With r²SCAN+rVV10, we obtain for As10Te3 [R-3m, rhombohedral] an ε′(633 nm) of 4.5 and an Im(ε) at 633 nm of 42. With r2SCAN, we obtain for AlAuSc4C2 [P-6m2, hexagonal] an ε′(633 nm) of 7.6 and an Im(ε) at 633 nm of 18. Calculations on InSrGe [C2/m, monoclinic] with r2SCAN yield an ε′(633 nm) of 15 and an Im(ε) at 633 nm of 27. With r²SCAN+rVV10, we obtain for Y3MgIn4Te8 [R-3m] an ε′(633 nm) of 14 and an Im(ε) at 633 nm of 3.5. With r2SCAN, we obtain for ScAl3 [R-3m] an ε′(633 nm) of 0.02 and an Im(ε) at 633 nm of 31. With r2SCAN, we obtain for AuAgSr [Pnma, orthorhombic] an ε′(633 nm) of -3.3 and an Im(ε) at 633 nm of 19. With r²SCAN+rVV10, we obtain for SrRuP [P4/nmm] an ε′(633 nm) of 2.2 and an Im(ε) at 633 nm of 12. Calculations on Al2Ti4ON [P-3m1, trigonal] with r2SCAN yield an ε′(633 nm) of 3.3 and an Im(ε) at 633 nm of 20. With r2SCAN, we obtain for GaAgPt2Sc4 [R-3m, rhombohedral] an ε′(633 nm) of -1.6 and an Im(ε) at 633 nm of 6.6. Calculations on InZnPdBa [R3m, rhombohedral] with r2SCAN yield an ε′(633 nm) of -9.0 and an Im(ε) at 633 nm of 10. With r2SCAN, we obtain for IrRhCo [P3m1, trigonal] an ε′(633 nm) of -26 and an Im(ε) at 633 nm of 27. With r2SCAN, we obtain for MgPd6Ga [Cmmm] an ε′(633 nm) of -7.5 and an Im(ε) at 633 nm of 21.